DFT results

compound, system, method, remark, result
L12 Al3Sc(111) / 4 atomic planes of Mo2N (fcc metal with ordered N in half of its octahedral holes)(001) / L12 Al3Sc(111) junction, "listed from the bottom up, matched at 3:5:3 surface cells, strained by up to 2.6%, close-packed rows parallel, the two leads twinned", r2SCAN, an idealized interface, "interlayer spacing at the Mo2N/top Al3Sc interface 2.40 angstrom; min. N-Al interatomic distance, Mo2N/Al3Sc (top interface) 2.04 angstrom; min. N-Sc interatomic distance, Mo2N/Al3Sc (top interface) 2.28 angstrom; min. Mo-Al interatomic distance, Mo2N/Al3Sc (top interface) 2.67 angstrom; min. Mo-Sc interatomic distance, Mo2N/Al3Sc (top interface) 2.93 angstrom"
RuAl(110)/TaN(111)/RuAl(110) sandwich with CsCl-type RuAl and 7 atomic planes of N-terminated rock-salt TaN, "bottom/middle/top, surface cell ratio 8:12:8, ε_max = 3%, in-plane rotation of close-packed rows between adjacent crystals 7° (lower interface), 7° (upper interface)", r2SCAN, an idealized interface; a layer is distorted or partly rebuilt, "interlayer spacing at the TaN/top RuAl interface 2.80 angstrom; min. N-Al interatomic distance, TaN/RuAl (top interface) 3.12 angstrom; min. N-Ru interatomic distance, TaN/RuAl (top interface) 2.35 angstrom"
Mo2N (fcc metal with ordered N in half of its octahedral holes)(001) / fcc Rh(111) junction, "bottom-to-top order, 5:15 surface-cell match, maximum strain 1.9%, 4° twist between close-packed rows of successive crystals", r2SCAN, an idealized interface, interlayer spacing (between the lower Mo2N and the upper Rh) 2.29 Å; min. interfacial d(N-Rh) (bottom Mo2N to top Rh) 2.19 angstrom; min. interfacial d(Mo-Rh) (bottom Mo2N to top Rh) 2.44 angstrom